DFT results

With GGA-PBEsol, we obtain for Mn substituting for Mo (site 4 of 4) in Mo3RuN4 (space group P-6m2) (5.56% Mn) an a-axis lattice constant of 2.833 Å, a c lattice constant of 22.36 Å, a ⟨d⟩ from the doped site to its 6 NNs of 2.140 Å and a change in cell volume per atom of -0.536 %.

Calculations on Ti2SiAsTe2 (space group P-4m2, no. 115) with r2SCAN+D3(BJ) yield a mean density of states in a window of roughly ±0.2 eV centred on EF of 0.333 states/eV per atom.

With HSE, we obtain for the Ti-Ni-Pt-Bi compound Ti3Ni3PtBi4 (space group Cm, no. 8) a Pt–neighbour distance averaged over the 7 closest atoms of 2.674 Å and a Ni–neighbour distance averaged over the 7 closest atoms of 2.581 Å.

Calculations on the Co-Ni compound Co3Ni (space group Pmmn, no. 59) with r²SCAN (remark: doubtful: it includes the strain energy of another functional's geometry) yield a formation enthalpy of 0.0 eV/atom.

Calculations on scandium niobate (space group C2/m, no. 12) with r²SCAN yield a formation enthalpy of -3.3 eV/atom.

With HSEsol, we obtain for the (101) face of Ca-La-Y compound CaLa4Y (space group P4/mmm, no. 123) (d_slab = 10.7 Å) a mean density of states in a window of roughly ±0.2 eV centred on EF of 1.163 states/eV per atom.

With HSE, we obtain for Ca2Fe2Ge2N(010) (space group C2/m, no. 12) (d_slab = 3.9 Å) a calculated band-gap energy of 0.0 eV.

With HISS, we obtain for the (010) surface of Bi2AsS2 (space group C2/m) (4.0 Å film) a calculated band-gap energy of 1.8 eV.

With PBEsol+D3, we obtain for In incorporated on the Si sublattice in monoclinic strontium orthosilicate (1 out of 4) (remark: doubtful: it includes the strain energy of another functional's geometry) an energy of substitution of 7.9 eV.

With r²SCAN, we obtain for the Mn-Ag-Al compound MnAgAl2 (space group P4/mmm, no. 123) a formation enthalpy of -0.2 eV/atom.

With r²SCAN, we obtain for a neutral Li interstitial in TlGeVCl6 (space group P312) (27-atom cell) a maximum host-atom displacement of 0.203 Å.

Calculations on the (100) face of Pt-Pd-Ni compound Pt2PdNi6 (space group P42/mnm, no. 136) (d_slab = 15.3 Å) with optPBE-vdW yield a mean density of states in a window of roughly ±0.2 eV centred on EF of 1.583 states/eV per atom, an electron spin polarization in an energy window around EF of -66.61 % and a maximum local spin moment of 0.804 μ_B.

With rev-vdW-DF2, we obtain for GaTeSiAs (space group P3m1, no. 156) (remark: without LO-TO splitting) a maximum zone-center phonon frequency (no LO-TO splitting) of 415 cm^-1.

With r²SCAN, we obtain for a neutral Si antisite on the Te site in Sc5Si2Te (space group Fmmm, no. 69) (calculated in a cell of 32 atoms) an average outward movement of the atoms coordinating the defect site of -0.092 Å and a maximum host-atom displacement of 0.102 Å.

Calculations on Au incorporated on the Mg sublattice (site 2 of 2) in clinopyroxene magnesium metagermanate (25% Au doping) with HSE yield an a-axis lattice constant of 9.963 Å, a lattice constant b of 9.238 Å, a c lattice constant of 5.337 Å, a ⟨d⟩ from the doped site to its 6 NNs of 2.356 Å and a change in cell volume per atom of 7.989 %.

Calculations on the (11-20) face of SrMgSe2 (strontium magnesium selenide) (space group R-3m, no. 166) (d_slab = 10.3 Å) with HSE yield a mean distance to the closest neighbouring atom of 2.745 Å, a slab thickness between the outermost nuclei of 8.564 Å and a shortest interatomic contact of 2.570 Å.

Calculations on a (010) film of Nb-Mo-Ru compound Nb3MoRu2 (around 13 Å thick, {110} surface in the parent cubic setting) with HSE yield a WF of 4.5 eV.

With GGA-PBEsol, we obtain for CrNi3Te4 (chromium nickel telluride) (space group P-43m, no. 215) a mean density of states in a window of roughly ±0.4 eV centred on EF of 0.756 states/eV per atom, an electron spin polarization in an energy window around EF of -13.23 % and a maximum local spin moment of 1.164 μ_B.

Calculations on Ba2CoB2O6 (space group C2/m, no. 12) with r²SCAN (remark: not the ground state; doubtful) yield an electron effective mass m* of 5.08 m_0.

With DD-RSH-CAM, we obtain for B incorporated on the Si sublattice in indium disilicate (space group C2/m, no. 12) (1 out of 8) a calculated maximum gap around the Fermi energy of 5.540 eV, a calculated ε(lowest unoccupied) − ε(highest occupied) of 5.540 eV, a cell spin magnetic moment of 1 μ_B and a maximum local spin moment of 0.746 μ_B.

With HSE, we obtain for a neutral Ge-site vacancy (site 4 of 4) in Sn5Ge7 (tin germanide) (space group P2, no. 3) (calculated in a cell of 24 atoms) a mean density of states in a window of roughly ±0.4 eV centred on EF of 0.196 states/eV per atom.

With mBEEF, we obtain for Ba2SrMg3O6 (barium strontium magnesium oxide) (space group C2, no. 5) an energy relative to the composition-weighted average of BaMgO2 and SrMgO2 in their P3121 forms of 3.409 meV/atom.

With r²SCAN, we obtain for the (010) surface of NiPS (space group P21/c) (10.9 Å film) a surface energy of 0.5 J/m².

Calculations on the (100) face of CaAu2Si2 (calcium gold silicide) (space group I4/mmm, no. 139) (d_slab = 6.5 Å) with HSE (remark: doubtful: it includes the strain energy of another functional's geometry) yield a surface energy of 1.0 J/m².

With GGA-PBEsol, we obtain for SrLaO4 (space group C2/m) a θD from the mean sound velocity of 317.7 K.

With HSE12, we obtain for a neutral C vacancy (6-fold site) in Y2FeC4 (space group Ibam) (28-atom cell) a mean density of states in a window of roughly ±0.4 eV centred on EF of 0.171 states/eV per atom.

Calculations on ordered Si0.375Ge0.625O2 (space group P1, no. 1) with HSE (remark: doubtful: it includes the strain energy of another functional's geometry) yield an energy relative to the composition-weighted average of SiO2 and GeO2 in their C2/c forms of 7.264 meV/atom.

Calculations on the Pd-Cu-Ga compound PdCuGa (space group I4mm, no. 107) with WC yield a formation enthalpy of -0.3 eV/atom.

Calculations on Cd incorporated on the In sublattice in NaAg2InCl6 (sodium silver indium chloride) (space group R3, no. 146) (14.3% Cd doping) with HSE yield a calculated maximum gap around the Fermi energy of 3.064 eV, a calculated ε(lowest unoccupied) − ε(highest occupied) of 0.000 eV, a cell spin magnetic moment of 1 μ_B and a maximum local spin moment of 0.107 μ_B.

Calculations on PdTeI(001) (space group P42/mmc, no. 131) (d_slab = 11.2 Å) with r²SCAN (remark: doubtful: the gap is so narrow that the bands may be crossed or inverted) yield a calculated direct band gap of 0.232 eV.

Calculations on the (110) face of Ta-Cu-Al compound TaCu2Al (space group P4mm, no. 99) (d_slab = 6.0 Å) with r²SCAN yield a WF of 4.4 eV.

Calculations on the Ta-Fe-Co compound Ta2Fe3Co (space group R-3m, no. 166) with HSE yield a mean density of states in a window of roughly ±0.4 eV centred on EF of 0.585 states/eV per atom, an electron spin polarization in an energy window around EF of 51.65 % and a maximum local spin moment of 3.094 μ_B.